First-principles data

Within r2SCAN meta-GGA, a Σ = 9 (221) coincidence site lattice boundary in pure copper is found to have a boundary energy of 0.867 J/m², an excess volume of 0.297 Å and a specific resistance of 0.254 fΩ m².